DFT results

## otherwise H-covered Si(111), band of the bend of SiH bonded to three Si (2 modes per cell) at the reacting site after the step GeH4(g) → GeH3* + H* (at two neighbouring top atoms (bare Si and bare Si)), 1.2 nm² cell
DFT-PBEsol results
remark: the product may have lower forms
intensity-weighted band centre (harmonic): 591 cm-1